Computed values

r2SCAN meta-GGA predicts that CrPt5 (P-62m) has a total magnetic moment per atom of 0.45 μB/atom.

HSE06 hybrid DFT gives the neutral point defect v_Sr in AlAu3Sr2Zn4 (P-4m2, tetragonal) (supercell size: 30 atoms) an electronic DOS in a window of about ±0.4 eV centered on the Fermi energy of 0.353 states/eV per atom.